{"compound": "anatase TiO₂ (I41/amd) containing 1.8×10²¹ cm⁻³ substitutional Si on Ti sites (6.25% site fraction)", "system": "periodic array of neutral dopants, at the undoped r2SCAN lattice, no spin-orbit coupling", "method": "HSE06 on r²SCAN geometries", "remark": "not checked against measurements; other states lie between the host-like edges", "calculated E_g between filled and empty bands (doped supercell, sampled k-points) [eV]": 3.451}
{"compound": "GaAs:Cl (F-43m, N_Cl = 6.9×10²⁰ cm⁻³, 3.12% of As sites)", "system": "periodic array of neutral dopants, at the undoped r2SCAN lattice, site symmetry mm2, no spin-orbit coupling", "method": "LAK on r²SCAN geometries", "remark": "not checked against measurements; other states lie between the host-like edges", "calculated E_g between filled and empty bands (doped supercell, sampled k-points) [eV]": 1.365}